{"compound": "orthorhombic barium thioaluminate", "space_group": "Cccm, #66", "method": "AM05", "remark": "doubtful: it includes the strain energy of another functional's geometry", "formation enthalpy [eV per atom]": -1.4}
{"compound": "tetragonal LaSb2B2N", "space_group": "I4/mmm, #139", "method": "BLYP", "remark": "doubtful: it includes the strain energy of another functional's geometry", "formation enthalpy [eV per atom]": -0.1}
{"compound": "HfSn3S6Se2", "space_group": "R-3m", "method": "DFT-LDA", "remark": "doubtful: it includes the strain energy of another functional's geometry", "formation enthalpy [eV per atom]": -0.7}
{"compound": "monoclinic ordered Sc0.5In0.5N", "space_group": "C2/m, #12", "method": "DFT-LDA", "remark": "doubtful: it includes the strain energy of another functional's geometry", "formation enthalpy [eV per atom]": -1.1}
{"compound": "ZrPt5", "space_group": "Cmmm", "method": "DFT (PBEsol)", "formation enthalpy [eV per atom]": -0.7}
{"compound": "tetragonal PbCdZn6Se8", "space_group": "P-42m, #111", "method": "PET-OMat-S (machine-learned potential)", "formation enthalpy [eV per atom]": -0.6}
{"compound": "trigonal MgZn2Te3", "space_group": "P31m, #157", "method": "DFT (PBEsol)", "formation enthalpy [eV per atom]": -0.5}
{"compound": "hexagonal AlYZn4", "space_group": "P6/mmm, #191", "method": "MS2", "formation enthalpy [eV per atom]": -0.3}
{"compound": "orthorhombic In3GaAl2Sb6", "space_group": "Pmm2, #25", "method": "DFT (PBEsol)", "formation enthalpy [eV per atom]": -0.1}
{"compound": "tetragonal Ru4NiPd3Si4", "space_group": "I-42m, #121", "method": "r2SCAN meta-GGA", "remark": "doubtful", "formation enthalpy [eV per atom]": -0.3}
{"compound": "LaAgAl6", "space_group": "P4/mmm", "method": "r²SCAN-L", "formation enthalpy [eV per atom]": -0.3}
{"compound": "orthorhombic ScBr2I", "space_group": "Cmcm, #63", "method": "DFT (PBEsol)", "formation enthalpy [eV per atom]": -1.7}
{"compound": "cubic VRuFe4", "space_group": "F-43m, #216", "method": "WC", "remark": "doubtful: it includes the strain energy of another functional's geometry", "formation enthalpy [eV per atom]": 0.1}
{"compound": "tetragonal Cu2ScGaS4", "space_group": "I-4, #82", "method": "DFT (PBEsol)", "formation enthalpy [eV per atom]": -0.9}
{"compound": "tetragonal ordered In0.5Al0.5Te", "space_group": "I4/mcm, #140", "method": "PET-MAD-S 1.6 (machine-learned potential)", "formation enthalpy [eV per atom]": -0.5}
{"compound": "Pd3InSnSe2", "space_group": "R-3m", "method": "DFT-LDA", "formation enthalpy [eV per atom]": -0.4}